Computed values

Q: What does HSE06 hybrid DFT give for the (010) surface of InGaTe3 [Cc] (12.8 Å film)?
A: The calculated electronic band gap is 1.64 eV.

Q: What does HSE06 hybrid DFT give for Cu<sub>4</sub>GaGe [Imma]?
A: The E<sub>form</sub> is -0.05 eV/atom.